Calculated properties

ordered Ga0.2Al0.8P [I-4], (001)-plane biaxial strain: +0.8%; DFT (r2SCAN); strain normal to the (001) plane: -0.768 %
Ir3In2Al [P4/mmm], +2.4% biaxial strain in the (001) plane; DFT (r2SCAN); strain normal to the (001) plane: -2.733 %
kesterite Cu2ZnGeTe4, (001)-plane biaxial strain: -1%; DFT (r2SCAN); strain normal to the (001) plane: 1.098 %
ordered BeSn0.5Ge0.5P2 [I-4], (001)-plane biaxial strain: -1%; hybrid DFT (HSE06); strain normal to the (001) plane: 0.721 %
BaInGa3 [I-4m2], (001)-plane biaxial strain: +2%; DFT (r2SCAN); strain normal to the (001) plane: -1.554 %
ordered Ge0.5Si0.5C [P-4m2], (001)-plane biaxial strain: +1%; DFT (r2SCAN); strain normal to the (001) plane: -0.677 %
Mg2Y6Ga3Si [I4mm], (001)-plane biaxial strain: -2.4%; DFT (r2SCAN); strain normal to the (001) plane: 3.636 %
Zn3S2Te [I-4m2], (001)-plane biaxial strain: +3.6%; hybrid DFT (HSE06); strain normal to the (001) plane: -4.409 %
ordered Mg0.5Cd0.5PtIn [P-4m2], (001)-plane biaxial strain: -2%; DFT (r2SCAN); strain normal to the (001) plane: 2.638 %
ordered Mg0.2Hg0.8S0.2Te0.8 [I-4m2], (001)-plane biaxial strain: -0.75%; DFT (r2SCAN); strain normal to the (001) plane: 1.080 %
HfTiAu2 [P4mm], -2.25% biaxial strain in the (001) plane; DFT (r2SCAN); strain normal to the (001) plane: 2.893 %
ordered ZnTe0.5Se0.5 [Cm], (001)-plane biaxial strain: +0.8%; DFT-PBEsol; strain normal to the (001) plane: -0.790 %
ordered PbSnSeS0.5Te0.5 [Cm], (001)-plane biaxial strain: +2%; hybrid DFT (HSE06); strain normal to the (001) plane: -2.250 %
ordered In0.5Ga0.5As0.5Sb0.5 [P4mm], (001)-plane biaxial strain: +1.5%; DFT (r2SCAN); strain normal to the (001) plane: -0.887 %
B3As2Sb [I-4m2], (001)-plane biaxial strain: -2%; DFT (r2SCAN); strain normal to the (001) plane: 1.003 %
Cu2InAlSe4 [I-4], +0.75% biaxial strain in the (001) plane; hybrid DFT (HSE06); strain normal to the (001) plane: -0.919 %
AgCuTl2S4 [I-42m], (001)-plane biaxial strain: +2.4%; DFT (r2SCAN); strain normal to the (001) plane: -3.731 %
GaAl2N3 [I4/mmm], (001)-plane biaxial strain: -0.8%; DFT (r2SCAN); strain normal to the (001) plane: 0.712 %
InGa2P3 [I-4m2], -1.5% biaxial strain in the (001) plane; DFT (r2SCAN); strain normal to the (001) plane: 1.351 %
In2NAs [P-4m2], (001)-plane biaxial strain: -1.6%; DFT (r2SCAN); strain normal to the (001) plane: 2.121 %
ordered Ba0.5Ca0.5InAlTe4 [P422], (001)-plane biaxial strain: -1%; DFT (r2SCAN); strain normal to the (001) plane: 0.402 %
Mg2Cd3Se5 [I-4m2], +0.5% biaxial strain in the (001) plane; DFT (r2SCAN); strain normal to the (001) plane: -0.743 %
CuHg2InSe4 [I-4], (001)-plane biaxial strain: +0.5%; DFT (r2SCAN); strain normal to the (001) plane: -0.737 %
KVOBr3Cl [P1], (001)-plane biaxial strain: +0.75%; DFT (r2SCAN); strain normal to the (001) plane: -0.365 %